compound  space group  method  remark  highest zone-center phonon frequency [cm⁻¹]
CaLaAuGa  F-43m  DFT (PBEsol)  without LO-TO splitting  174
WTaCo₃Ir  R3m  MACE-MPA-0 (machine-learned potential)  without LO-TO splitting  355
PtNiSi  P4/nmm  DFT (PBEsol)  without LO-TO splitting  456
Sr4PBiO  I4mm  MACE-MPA-0+D3(BJ) (machine-learned potential)  without LO-TO splitting  302